DFT results

According to PBEsol, the (110) face of LaZn4 intermetallic in Cmcm (thickness t = 15.9 Å) has a WF of 3.62 eV. At the PBEsol level, lead at the germanium position (Pb_Ge) in PdBaGeSi2 in I4mm (substituted fraction x = 1/5) shows a DOS within ~0.4 eV of EF of 0.333 states/eV per atom. At the HSE12 level, Cr substituting for V in BaV2P2 in I4/mmm (1 in 10) shows a DOS within ~0.4 eV of EF of 0.389 states/eV per atom. According to PBEsol, carbon at the nitrogen position (C_N) in MnN4H8Cl2 (bis(hydrazine)manganese(II) chloride) in C2/m (substituted fraction x = 1/12) has a cell spin magnetic moment of 14 Bohr magnetons and a highest spin moment of any atom of 4.307 Bohr magnetons.